Compound	Symmetry	Functional	Bulk modulus [GPa]
K3Ca2F7	I4/mmm	PET-MAD-S 1.6 (machine-learned potential)	47